{"formula": "Zr4Ni3PdBi4", "sg": "Fmm2", "xc": "vdW-DF2", "remark": "doubtful: it includes the strain energy of another functional's geometry", "ΔH_mix relative to ZrNiBi (Pmma) and ZrPdBi (Pmma) [meV per atom]": 12.95}
{"formula": "Zr4NiPd3Bi4", "sg": "Fmm2", "xc": "rev-vdW-DF2", "remark": "doubtful: the cell and its end members may not have kept one structure", "ΔH_mix relative to ZrNiBi (Pmma) and ZrPdBi (Pmma) [meV per atom]": 12.39}